Computed values

Calculations on a surface Ni atom (bonded to 4 Si, and to Cl of the adsorbate; 0.1 Å above the adsorbate-free surface's top heavy atom) beside reacted Si2Cl6 (split into Cl4Si2 (on Ni and Si) and 2 × Cl (on Si)) on NiSi(010) (clean surface, Pnma indexing, b = shortest axis) (surface coverage 0.89 nm⁻²) with PBEsol ΔSCF on r²SCAN+rVV10 geometries (remark: its lab check passed, but had no case like this; the thin slab distorts; the surface is metastable, as it has a lower form; other products may be lower) yield a Ni 2p3/2 CLS relative to the substrate component of -0.87 eV.